tungsten mononitride (Pm-3m, #221), Os solute, element-rich limits at μ_i = μ_i(pure element) or where a vacancy formation energy reaches zero, other compounds neglected | RPBE on r²SCAN geometries (remark: not checked against measurements; a lower, disordered structure isn't counted; a lower resting form isn't counted; this route is in doubt) | equilibrium activation energy for diffusion by the interstitial mechanism, relative to its most stable site (W-rich limit): 5.72 eV | equilibrium activation energy for diffusion by the interstitial mechanism, relative to its most stable site (N-rich limit): 6.20 eV
tantalum nitride (P-62m, #189), Ru solute, element-rich limits at μ_i = μ_i(pure element) or where a vacancy formation energy reaches zero, other compounds neglected | RPBE on r²SCAN geometries (remark: not checked against measurements; may not be converged with the cell's size; this route is in doubt) | equilibrium activation energy for diffusion by the interstitial mechanism, relative to its most stable site (Ta-rich limit): 6.64 eV | equilibrium activation energy for diffusion by the interstitial mechanism, relative to its most stable site (N-rich limit): 8.60 eV